Simulation summary

BaZn2Al intermetallic (No. 166) was studied in AM05, where its density of states N(E) averaged over approximately E_F ± 0.2 eV equals 0.636 states/eV per atom and its mean Fermi speed equals 5.063 10⁵ m/s.